{"formula": "CoCp(CO)2 adsorbed on a free monolayer of MoS2", "case": "adsorbed without dissociation, 0.72/nm²", "xc": "r2SCAN+rVV10", "adsorbate net charge from Bader analysis [e]": 0.01, "ΔE_vac on adsorption [eV]": -0.42}